Calculated properties

Within r²SCAN + spin-orbit coupling, Br3Y2 (C2/m) is found to have a r2SCAN gap with the coupling of 0.84 eV.
AgLiPo (F-43m) was studied in r²SCAN + spin-orbit coupling, where its r2SCAN gap with the coupling equals 0.00 eV.
Within r²SCAN + spin-orbit coupling, C6H18N8O6S2 (P-1) is found to have a r2SCAN gap with the coupling of 3.31 eV.
Within r²SCAN + spin-orbit coupling, Na2CdHfO4 (P2/m) is found to have a r2SCAN gap with the coupling of 2.93 eV.